Simulation summary

RPBE//rev-vdW-DF2 gives SiH$_{3}$ adsorbed on Si-terminated NiSi$_{2}$(111) precovered with 8.7 Cl per nm² (1.15 nm² cell) (remark: the same calculation in rev-vdW-DF2 missed its lab check on clean surfaces; the surface itself rearranges; the layer rearranges into a higher form than its reference, and a lower one may exist; an adsorbed state may be short-lived) a formation energy referenced to gas-phase SiH$_{4}$ and H$_{2}$ of 1.61 eV and an adsorption energy penalty vs. the clean surface (positive = weaker binding) of 1.90 eV.
HSE06 gives W on Zn's site with added H near the interface of amorphous HfO2 on amorphous InGaZn4O7 (2.7 Å into the amorphous InGaZn4O7 from interface 1) (remark: one site in one model; its depth differs with its charge) a spin-only total magnetic moment of the supercell, charge state +4 of 1 μB and a largest Hirshfeld atomic magnetic moment, on W, in charge state +4 of 0.72 μB.
RPBE gives a single tungsten adatom on the (111) surface of platinum with quarter-monolayer nitrogen coverage (remark: the same calculation in r2SCAN+rVV10 missed its lab check on metal adatoms; the adatom is metastable, as it's lower once it enters or rearranges the surface; the added element's arrangement is assumed) a ΔE$_{ads}$ from the free atom (negative = exothermic) of -6.335 eV.
r²SCAN gives a complex of one oxygen vacancy and 2 hydrogen atoms near the interface between HfO$_{2}$/SiO$_{2}$ and Si$_{0.75}$Ge$_{0.25}$(001) strained to the Si lattice (0.9 Å into the amorphous SiO2 from interface 1, the upper (001) face of Si0.75Ge0.25 against SiO2) (remark: one site in one model; not checked against measurements) a binding energy (positive if bound) relative to 2 separate atoms of interstitial H 1.2 Å into the amorphous SiO2 (Fermi level at the VBM of Si0.75Ge0.25) of 1.55 eV, a binding energy (positive if bound) relative to 2 separate atoms of interstitial H 1.2 Å into the amorphous SiO2 (Fermi level at mid-gap of Si0.75Ge0.25) of 0.98 eV and a binding energy (positive if bound) relative to 2 separate atoms of interstitial H 1.2 Å into the amorphous SiO2 (Fermi level at the CBM of Si0.75Ge0.25) of 0.41 eV.
r²SCAN predicts that an additional yttrium atom in the amorphous W$_{64}$B$_{20}$N$_{16}$ matrix (relaxed from the largest voids, mean over sites) (remark: this method missed its lab check; a learned potential made the glass; other atoms move most in some hops; some hops end in hardly any well; single hops understate the barrier to diffusion) has an activation energy of the lowest-barrier elementary jump of 3.93 eV and an E$_{sol}$(TS) of the lowest-barrier hop, ref. bulk Y of 3.30 eV.
a mean-field microkinetic model on optB88-vdW//rev-vdW-DF2 (worse than guessing on published processes) predicts that three-step thermal ALD of Al$_{3}$Ti with Ti(C$_{6}$H$_{6}$)$_{2}$, Al(CH$_{3}$)$_{3}$ and H$_{2}$ pulses, in that order, on Al-terminated Al$_{3}$Ti(110) (doses: 10 Pa for 2 s then 100 Pa for 10 s then 100 Pa for 10 s, with 5 s purges) (remark: this model missed its lab check; the model has no sink for the precursor's carbon, so any that stays limits growth; saturation is unsure, as dense layers rebuild the surface; no growth of Al3Ti, with solid TiC favoured; that may be false, as this functional puts deposition too far uphill) has a net growth per cycle of aluminum at a deposition temperature of 200 °C of -0.015 atoms/nm² and a net growth per cycle of titanium at a deposition temperature of 200 °C of 0.00 atoms/nm².
r²SCAN gives an In atom (bonded to 6 O; 2.29 Å from the defect) at an O vacancy (charge +2; the missing O was bonded to 4 In; nearest metals In at 2.0 Å, In at 2.2 Å, In at 2.3 Å, In at 2.3 Å and Ga at 3.4 Å) in a-In–Ga–Zn–O with cation ratio In:Ga:Zn = 10:1:1 (remark: such values missed their lab check, which had only other elements; a learned potential made the glass) a ¹¹⁵In NQCC (C_Q) of -134 MHz and a η$_{Q}$ of 0.77.
r²SCAN with half a core hole predicts that an O atom (neighbours In at 2.14 Å (which has 5 O), In at 2.14 Å (6 O), In at 2.23 Å (6 O), In at 2.30 Å (6 O)) in amorphous indium zinc oxide with an atomic In:Zn ratio of 5:1 (defect-free, quenched sample 6, 1 eV broadening, energy scale calibrated to ZnO's measured peak) (remark: such values missed their lab check; a learned potential made the glass) has an O K-edge onset energy (σ = 0.25 Mb) of 531.64 eV, an intensity-weighted mean energy of the O K-edge absorption (528–548 eV) of 538.19 eV, an O K-edge XAS peak position (1st of 2 peaks) of 533.8 eV and an energy position of oxygen K-edge XANES peak 2 of 2 of 539.4 eV.
LAK with a full core hole on r²SCAN geometries gives an O atom (of a hydroxyl; neighbours Zn at 2.02 Å (which has 4 O), In at 2.12 Å (5 O); H at 0.978 Å; 0.98 Å from the defect) at interstitial H (charge +1; as a hydroxyl; nearest metals Zn at 2.4 Å, In at 2.4 Å, Zn at 2.6 Å, Ga at 2.7 Å and Zn at 2.9 Å) in a-In–Ga–Zn–O with cation ratio In:Ga:Zn = 2:2:1 (remark: such values missed their lab check; a learned potential made the glass) an O K-edge XAS onset shift vs. the same atom in the defect-free structure of 2.22 eV and a change in oxygen K-edge X-ray absorption centroid energy from that of the same atom without the defect of 0.86 eV.
r²SCAN gives an O atom (bonded to 2 In and 2 Zn; 3.44 Å from the defect) at an O vacancy with one H 4.1 Å away (charge -1; as H on metal; the missing O was bonded to 2 In and 2 Zn; the metals nearest to the vacant site are Zn at 1.6 Å, In at 1.8 Å, In at 2.5 Å, In at 3.1 Å and Zn at 3.3 Å) in amorphous indium zinc oxide with an atomic In:Zn ratio of 1:1 (remark: such values missed their lab check; a learned potential made the glass; metals trap two of the electrons, and in HSE06 such forms are almost never as stable as charge +1; the sign means little, as η is near 1) a ¹⁷O quadrupolar coupling constant C_Q of 2.80 MHz and a η$_{Q}$ of 0.95.
HSE06 gives the P$_{Al}$ defect in ordered AlSb$_{0.125}$As$_{0.875}$ (F$\bar{4}$3m) (an ordered alloy, on the 16e site with 3 As + 1 Sb neighbours at a mean 2.49 Å, with the pure elements as reservoirs) (remark: not checked against measurements) a formation energy for E$_{F}$ in the middle of the band gap of 2.59 eV, a most stable charge state with the Fermi level at midgap of 1 e, an energy of formation for net charge +2 with the electron chemical potential at the VBM of 1.06 eV, an energy of formation for net charge +1 with the electron chemical potential at the VBM of 1.76 eV and an energy of formation for net charge 0 with the electron chemical potential at the VBM of 2.82 eV.
r²SCAN+rVV10//rev-vdW-DF2 predicts that the reaction AlH3(N(CH3)3)* → AlH3* + N(CH3)3* on Al-terminated RuAl(100) precovered with 22.3 Ru per nm² (1.07 nm² cell) (remark: the same calculation in rev-vdW-DF2 missed its lab check on clean surfaces' barriers; a bond is so stretched that an adsorbate may be little more than its pieces; the program warned about an electronic state; a pose with a barely broken bond is lower; an adsorbed state may be short-lived; it may split as it lands; the layer has a lower arrangement that the search missed; the layer is metastable) has a forward barrier E$_{a}$,fwd, referenced to the adsorbed reactant of 1.75 eV.